F2Mn3O4Si (Pnma); r2SCAN+U; energy of formation: -2.67 eV per atom
Cu3Mg9Sr (C2/m); r²SCAN; net moment: 0.00 μB per atom
NbO32Sc7V8 (C2); r²SCAN; largest atomic moment: 0.70 μB; magnetisation: 0.00 T; lead of parallel spins over the best other order: -5 meV per magnetic atom
(10-11)-oriented HfTi2 surface (P6/mmm); RPBE; adsorption energy of O by RPBE: -3.088 eV
GeO8Zr3 (I-42m), ion: Cu, by: interstitial, directions: 1; a search for hops corrected in HSE06 (with a learned potential, which alone relaxed some or all structures); migration barrier for interstitial Cu along the easiest path, by HSE06: 1.19 eV
(0001)-oriented Cu2LiS2 surface (P-3m1); r²SCAN; surface energy: 0.34 J/m²
CoP2O6 (C2/c), (11-1) surface; r2SCAN+U+rVV10; surface energy: 0.88 J/m²
Hf3NZr (Cm); r²SCAN; net moment: 0.00 μB per atom